MgAs2 (space group I4122), temperature: 300 by r2SCAN => maximum directional lattice thermal conductivity at 300 K from the Boltzmann transport equation with r2SCAN 9.40 W m⁻¹ K⁻¹, directionally averaged lattice thermal conductivity κ_l at 300 K for a monoisotopic composition (Peierls–Boltzmann equation, r2SCAN) 7.41 W m⁻¹ K⁻¹, four-phonon scattering fraction for heat-carrying modes at 300 K from the Boltzmann transport equation with r2SCAN 8.0 %, r2SCAN BTE mean free path Λ_50 at 50% thermal conductivity accumulation at 300 K 69.8 nm, κ_lat along the a axis at 300 K from the phonon Boltzmann equation in r2SCAN 6.31 W m⁻¹ K⁻¹, b-axis lattice thermal conductivity at 300 K from the Boltzmann transport equation with r2SCAN 6.31 W m⁻¹ K⁻¹